1. zirconium nitride chloride (space group R3̄m, no. 166): r²SCAN+rVV10 monolayer thickness between outermost atomic centers 6.23 Å, lattice strain on going from bulk to free-standing monolayer 0.0 %, centre-to-centre layer separation in the crystal 9.22 Å, shortest interlayer contact 3.65 Å
2. Fe2B7 (space group Pbam), (100) surface, ending in FeB3 over 2 B: r²SCAN local magnetic moment of the topmost Fe atoms 2.12 μ_B